[RPBE//rev-vdW-DF2] CH3NH2* dissociation into CH3* and NH2* on the Al/Ir-terminated IrAl(110) surface: transition-state energy relative to the adsorbed reactant = 2.15 eV, apparent activation barrier, referenced to the gas-phase reactant = 1.64 eV
[binary-encounter-Bethe (BEB) theory on Hartree-Fock orbitals with an ωB97M-V threshold] gaseous CHFCl, name: chlorofluoromethyl radical (remark: not checked against measurements): total electron ionization cross section at 70 eV = 5.86 Å², total electron ionization cross section at 100 eV = 5.90 Å², total electron ionization cross section at 200 eV = 4.92 Å², total electron ionization cross section at 500 eV = 3.00 Å², total electron ionization cross section at 1000 eV = 1.85 Å²
[transition-state theory on r2SCAN+rVV10] hydrogen-terminated Si(110) surface, reaction GeH2(g) + H* → GeH3* (insertion in a surface bond) at a surface Si atom, slab model with a 1.25 nm² lateral cell (remark: not checked against measurements): log10(k/s⁻¹) from the adsorbed state at 400 °C = 11.7, log10(k/s⁻¹) from the adsorbed state at 600 °C = 12.0, log10(k/s⁻¹) from the adsorbed state at 800 °C = 12.2, log10(k/s⁻¹) from the adsorbed state at 1000 °C = 12.3
[TASK] oxygen vacancy near the interface between nitrided SiO2 and the polar faces of 4H-SiC, 0.6 Å into the amorphous SiO2 from interface 2, the C face, (000-1), of 4H-SiC against nitrided SiO2, at a site bonded to 1 C + 1 Si (remark: one site in one model; one charge is only metastable; the same calculation in HSE06 missed its lab check): ε(0/-1) − E_VBM, 4H-SiC = 5.07 eV, ε(0/-2) − E_VBM, 4H-SiC = 4.34 eV, ε(-1/-2) − E_VBM, 4H-SiC = 3.62 eV
[PBE0-D3(BJ)//ωB97X-D3(BJ)] gas-phase dissociation InMe3(NCMe) → InMe3 + MeCN, NCMe: acetonitrile (remark: not checked against measurements): BDE at 0 K = 0.43 eV
[HSE06] monoclinic HfO2, diffusion of Hf-site Ti via Hf vacancies, path: the lowest for long-range travel along one line, charge -4 (remark: a rival form or path lies close; not checked against measurements): lowest principal value of the migration dipole tensor, P_saddle − ⟨P_ground⟩ with the ground state averaged over its orientations (positive when it dilates the lattice) = -3.1 eV, intermediate principal value of the saddle-point elastic dipole tensor relative to the orientation-averaged ground state (positive = expansive) = 7.9 eV, largest principal value of the saddle-point elastic dipole tensor relative to the orientationally averaged ground-state dipole tensor (positive for lattice expansion) = 12.4 eV
[transition-state theory with Eckart tunneling on ωB97M-V//ωB97X-D3(BJ)] the gas-phase reaction HfI4 + Si(NH2)3 → HfI3 + SiI(NH2)3, second reactant: a molecular model of a K centre, which is a threefold Si with an unpaired electron; surface modeled: silicon nitride (remark: not checked against measurements; in ωB97M-V at 300 °C it's limited by collisions, so only an upper bound; the pair has a much lower bound form, so the molecule may stay on the site instead; another of the model's groups binds in the highest saddle, which may lie too low; overstated, as the saddle lies below the reactants; the pair may be trapped as a complex; strong spin-orbit coupling is left out): log10 per-collision reaction probability (HPL, 100 °C) = 0.0, log10 per-collision reaction probability (HPL, 200 °C) = 0.0, log10 per-collision reaction probability (HPL, 300 °C) = 0.0, log10 per-collision reaction probability (HPL, 400 °C) = -0.1
[r2SCAN ΔSCF on r2SCAN+rVV10 geometries] TiN(111) slab capped by a complete layer of NH in place of the next N plane, Ti atom (in Cl3Ti; bonded to 3 Cl, and to 3 N of the surface) of the adsorbed product of the step N-H* + TiCl4 → N-TiCl3* + HCl, surface concentration Γ = 1.08 nm⁻² (remark: its lab check passed, but had no case like this; an idealized termination; its calibration, in a metal, may not carry over; the product may have lower forms; less sure for a transition metal in a compound): Ti 2p3/2 binding energy (referenced to the Fermi level, calibrated to one measured line) = 455.89 eV
[r2SCAN] polar orthorhombic Pca21 phase of ZrO2 in which yttrium replaces 12.5% of the cations, filling consecutive cation planes normal to c one at a time, and 3.12% of the oxygen atoms are removed for charge balance, unstressed Zr28Y4O62 supercell, single-domain, long axis labelled 1, positive 3 along the polarization relative to the fluorite parent phase (remark: not checked against measurements; the polar phase is strongly distorted; functionals disagree widely): piezoelectric strain coefficient d33 = 2.4 pm/V, d33,f (clamped film, along c) = 1.54 pm/V
[r2SCAN on r2SCAN+rVV10 geometries] vacuum-separated Hf0.5Zr0.5O2 (011) slab containing 8 cation planes and constructed from the non-centrosymmetric orthorhombic structure (space group Pca2_1), Ps along c, interleaved Hf and Zr atomic layers, double-sided HCl adsorption, 3 per side per 37 Å² cell (remark: not checked against measurements; it may have no barrier to the lower form; some molecules are loosely bound and turn easily; sensitive to the arrangement of H; only metastable): vacuum level of the positively polarized surface relative to the negatively polarized surface = -2.20 eV
[PBE0-D3(BJ)//ωB97X-D3(BJ)] dissociative ionization of gaseous C5F10O by electron impact to give CF3CFC(O)CF3 + CF3⁺ + 2 e⁻, parent molecule: perfluoro(3-methyl-2-butanone): thermochemical threshold at 0 K = 12.13 eV
[ωB97M-V//PBE0-D3(BJ)] gas-phase reaction Ir(EtCp)(cod) + H2O → Ir(OH)(cod) + EtCpH, cod: 1,5-cyclooctadiene (remark: not checked against measurements; the saddle lies below the separated products; the barrier from the reactants' complex may be much higher): enthalpy of activation at 298 K (one step, relative to separated reactants) = 131.4 kJ mol⁻¹, apparent Gibbs free energy barrier of the single step at 298 K and 1 bar, relative to infinitely separated reactants = 178 kJ mol⁻¹, apparent Gibbs free energy barrier of the single step at 500 K and 1 bar, relative to infinitely separated reactants = 210 kJ mol⁻¹, apparent Gibbs free energy barrier of the single step at 700 K and 1 bar, relative to infinitely separated reactants = 242 kJ mol⁻¹
[r2SCAN] amorphous ternary oxide containing indium and zinc in a mole ratio of 1 to 5, In atom (bonded to 5 O at 2.04 to 2.20 Å), sample 2, generated by quenching, no defect introduced (remark: such values missed their lab check, which had only other elements; a learned potential made the glass): indium-115 quadrupolar coupling C_Q = -104 MHz, EFG asymmetry parameter η = 0.54
[transition-state theory on optB88-vdW//r2SCAN+rVV10] clean (0001) surface of ruthenium, trihydrido(trimethylamine)aluminium adsorbed on a full inhibitor layer of aniline (bound by aniline → C6H6N* + ½ H2; 1.9 per nm²), 1.57 nm² of surface per supercell (remark: not checked against measurements; with estimated vibrations): Arrhenius activation energy for molecular desorption (250 °C) = 3.06 eV, log10 of the first-order rate constant for molecular desorption in s⁻¹ at 150 °C = -19.5, log10 of the first-order rate constant for molecular desorption in s⁻¹ at 250 °C = -12.5, log10 of the first-order rate constant for molecular desorption in s⁻¹ at 350 °C = -7.8
[r2SCAN+rVV10] AlCl3 adsorbed on a bare amorphous Al2O3 slab, adsorbed without dissociation, 0.90/nm² (remark: not checked against measurements; partly dissociated, with a bond stretched by over 18%; one small patch, and a learned potential made the glass; counts from the monomer, though the vapour can be largely dimers; a bond of the surface opens): ΔE_ads (negative means binding) = -3.54 eV
[optB88-vdW//r2SCAN+rVV10] amorphous Si3N4 with 4.3 NH2 and 4.3 NH per nm², reaction [C5H7O2]* + Hf(MeCp)2Me(OMe) → Me* + [C5H7O2]Hf(MeCp)2(OMe) (Hf(MeCp)2Me(OMe) = methoxo(methyl)bis(methylcyclopentadienyl)hafnium) at a full inhibitor layer of acetylacetone (enol) (bound by Hacac + NH2* → C5H7O2* + NH3; 3.4 per nm²), less one molecule per cell,, 1.16 nm² cell (remark: not checked against measurements; a higher saddle may lie on the way; an unconfirmed saddle; its edge-sharing tetrahedra may be unusually reactive; one patch of a glass that a learned potential made; the slab has a lower form): TS energy relative to separated reactants = 2.21 eV, activation barrier relative to the adsorbed state = 3.41 eV
[LDA] rock salt AlN with Mg on 16.7% of the cation sites and Ta on 8.33% of the cation sites, stress-free, one quasi-random Al36Mg8Ta4N48 cell (remark: not checked against measurements): cell length a = 4.100 Å
[r2SCAN+rVV10 on rev-vdW-DF2 geometries] one Re atom on free-standing pristine monolayer 1H-NbS2 (remark: not checked against measurements; noisy, as this method makes the sheet falsely magnetic): cross-layer diffusion barrier starting at the landing site = 2.78 eV
[PBEsol] NiSi2 (Fm-3m), P migration by the vacancy mechanism, path: the lowest for long-range travel, on Si's site, paired with a vacancy of Si (remark: not checked against measurements): Em(ΔV/V0 = -1.5%, hydrostatic strain) = 1.338 eV, Em(ΔV/V0 = +1.5%, hydrostatic strain) = 1.265 eV, minimum hopping barrier among orientations at ε_biaxial = -2% in the (001) plane = 1.286 eV, minimum hopping barrier among orientations at ε_biaxial = +2% in the (001) plane = 1.235 eV, migration energy at -1% strain under uniaxial stress along [100], most favorable orientation = 1.304 eV, migration energy at +1% strain under uniaxial stress along [100], most favorable orientation = 1.288 eV
[r2SCAN+rVV10] HfO2 with the monoclinic P21/c structure and 6.25% cationic substitution by Si, coherent with the (111) plane of the polar phase at +1% biaxial strain, in its own most stable orientation, one SQS supercell (Hf30Si2O64) (remark: the monoclinic phase is strongly distorted): average Bader charge of Si = 3.31 e, average Bader charge of Hf = 2.73 e, average Bader charge of O = -1.38 e
[CCSD(T)//PBE0-D3(BJ)] gas-phase reaction InF3(thf) → InF3 + THF, thf: tetrahydrofuran: bond dissociation enthalpy at 298 K = 130.7 kJ mol⁻¹
[RPBE//rev-vdW-DF2] Al(CH3CH(CH2)CH3)F2(ad) → Al(CH3CH(CH2)CH3)F(ad) + F(ad) (γ-TiAl(110) slab, Al termination): transition-state energy relative to the adsorbed reactant = 0.58 eV, apparent activation barrier, referenced to the gas-phase reactant = -0.58 eV
[LAK ΔSCF on r2SCAN geometries] amorphous InGaZnO4, Ga atom (with a share of the trapped electrons; neighbours O at 1.88, 1.89 and 1.92 Å; nearest metal In at 2.74 Å; 1.74 Å from the defect) at an O vacancy (charge 0; the missing O was bonded to 1 In, 1 Ga and 2 Zn; nearest metals In at 1.7 Å, Ga at 1.7 Å, Zn at 2.4 Å, Zn at 2.8 Å and In at 3.6 Å) (remark: not checked against measurements; a learned potential made the glass): Ga 2p core-level shift (CLS) from the mean Ga binding energy in the pristine film = -0.44 eV
[r2SCAN on HSE06 geometries] h-BN (P6_3/mmc, No. 194), H_{i}–v_{B} center, at the measured lattice, charge 0, spin 1, about C2v symmetry, nucleus: N with 1 H at 1.02 Å and 2 B at 1.42 Å, 2.76 Å from the atom with the most spin (remark: in a test radical the isotropic part was over 25% off the all-electron value): isotropic ¹⁴N hfcc = 7.25 MHz, ¹⁴N anisotropic hyperfine constant b (A∥ = a + 2b) = 2.38 MHz
[HSE06] an O vacancy near the interface of amorphous HfO2 on amorphous InGa3Zn2O8, 3.0 Å into the amorphous HfO2 from interface 2, at a site bonded to 3 Hf (remark: one site in one model; one charge is only metastable; not converged with the cell's size; a lower structure may be missing; this method missed its lab check; includes rebonding): E − EV of amorphous InGa3Zn2O8 for the vertical +1 → +2 transition = 2.31 eV, Franck-Condon shift in the final state of the +1 → +2 charge transition = 1.78 eV, mass-weighted displacement ΔQ between charge states +2 and +1 = 16.6 amu^½ Å
[RPBE + Boltzmann transport with electron-phonon scattering] anti-NiAs-type NbN (remark: the same calculation in r2SCAN missed its lab check on Hall coefficients for a constant mean free path): weak-field ordinary Hall coefficient at 295 K with the magnetic field along the a axis = 1.22 ×10⁻¹⁰ m³/C, low-field ordinary Hall coefficient RH at 295 K for B ∥ c = -1.84 ×10⁻¹⁰ m³/C, direction-averaged initial slope dρ_H/dB of the ordinary Hall resistivity at 295 K (negative if electron-like) = 0.201 ×10⁻¹⁰ m³/C, μ_Hall (295 K, e-ph scattering only, from direction-averaged quantities) = 1.1 cm²/(V s)
[rev-vdW-DF2] H/Ir(111), most favorable site, 1.7 H atoms nm⁻²: lowest of the three H normal-mode frequencies in a rigid host = 387 cm^-1, frequency ν of the second stiffest of the three localized H modes with the host held fixed = 419 cm^-1, highest of the three H normal-mode frequencies in a rigid host = 2126 cm^-1
[r2SCAN + T-matrix and Boltzmann transport] wurtzite AlN (P63mc), Ta on Al's site, charge +2, no free-carrier scattering, 1e20 defects/cm³, averaged over directions (remark: this method missed its lab check on dopants that give free carriers; the defect's scattering is probably a little low): lattice thermal conductivity κL at 300 K for a boundary mean free path of 20 nm = 27.2 W m-1 K-1, lattice thermal conductivity κL at 300 K for a boundary mean free path of 100 nm = 51.8 W m-1 K-1, lattice thermal conductivity κL at 300 K for a boundary mean free path of 1000 nm = 73.0 W m-1 K-1
[r2SCAN] amorphous mixed oxide of indium, gallium and zinc in the atomic proportions 2:1:2, O atom (bonded to 1 In and 2 Zn; 3.56 Å from the defect) at an O vacancy (charge 0; the missing O was bonded to 2 In and 2 Zn; nearest metals In at 2.0 Å, In at 2.2 Å, Zn at 2.6 Å, Zn at 3.1 Å and In at 3.7 Å) (remark: not checked against measurements; a learned potential made the glass; it may ionize in a larger cell; with the core hole its sign may differ): O 1s BE shift (initial state only) vs. mean O BE of the defect-free film = -0.03 eV, initial-state ΔBE(O 1s) vs. the same atom without the defect = 0.08 eV
[r2SCAN ΔSCF on HSE06 geometries] commensurately strained In0.5Ga0.5As on (001) InP, mean line of the regular In atoms inside the InP in a stack (remark: one small model of the interface; the alloy is an ordered stand-in; includes this model's interface dipole): indium 3d binding energy minus its average over the interior of the In0.5Ga0.5As = 0.15 eV
[r2SCAN with a full core hole] amorphous mixed oxide of indium, gallium and zinc in the atomic proportions 1:2:1, O atom (of a hydroxyl; neighbours Ga at 2.07 Å (which has 5 O), In at 2.23 Å (6 O), In at 2.25 Å (5 O); H at 0.978 Å; 0.98 Å from the defect) at interstitial H (charge +1; as a hydroxyl; nearest metals Ga at 2.5 Å, In at 2.7 Å, Zn at 2.7 Å, In at 2.9 Å and Ga at 2.9 Å) (remark: such values missed their lab check; a learned potential made the glass): shift in the O K-edge absorption threshold with respect to the same atom without the defect = 2.01 eV, O K-edge XAS centroid shift vs. the same atom in the defect-free structure = 0.87 eV
[r2SCAN ΔSCF on r2SCAN+rVV10 geometries] Si0.5Ge0.5(100)-(2×1), with one H on each dimer atom, O atom (bonded to 2 Si of the surface) of reacted O3 (split into O (on Si) and O2 (on Ge and Si)), coverage 0.82 per nm² (remark: one random arrangement of the alloy; other products may be lower): EB(O 1s) (adsorbate-free surface E_vac = 0, calibrated to one experimental line) = 535.98 eV